Computed values

DFT-HSE06 gives a neutral N-site vacancy (VN) (site 5 of 5) in Al5GaN5P (Cm, No. 8) (36-atom simulation cell) a calculated maximum gap around the Fermi energy of 0.636 eV, a calculated occupied-unoccupied gap of 0.636 eV, a total spin magnetic moment of the cell of 1 μB and a maximum spin magnetic moment on a single atom of 0.111 μB.